Co2GaF7 [C2221] was studied in r2SCAN+U, where its net magnetic moment equals 0.00 μB/atom.
The (10-11) surface of Cs3Sb2Br9 [P-3m1] was studied in DFT-r2SCAN, where its surface energy equals 0.10 J/m2.
Y2PaRh2 [C2/c, No. 15] was studied in DFT-r2SCAN, where its volume equals 24.0 Å³/atom.
Ti2SeS2 [C2/m, No. 12] was studied in r2SCAN+rVV10, where its net magnetic moment equals 0.01 μB/atom.